Calculated properties

Hf(NH$_2$)(HI)I$_3$(a) → Hf(NH$_2$)I$_3$(a) + HI(a), HfN(100), Hf/N termination was studied in r2SCAN+rVV10//rev-vdW-DF2 (remark: the same calculation in rev-vdW-DF2 missed its lab check; freeing the products takes more than this barrier; only an estimate, as no saddle converged; a reactant or product has no intact minimum), where its reaction barrier measured from the adsorbed reactant equals 0.19 eV.

P on Si's site near the interface of Si3N4 on Si(001) (1.2 Å into the Si from interface 1) was studied in DFT (r2SCAN) (remark: one site in one model; shallow levels aren't counted), where its charge state of lowest formation energy over the whole Si band gap equals 1 e.